Calculated properties

* tetragonal silver gallium aluminum sulfide Ag2GaAlS4 (space group #82): DFT-r2SCAN hole eff. mass (directional harmonic avg.) 0.664 mₑ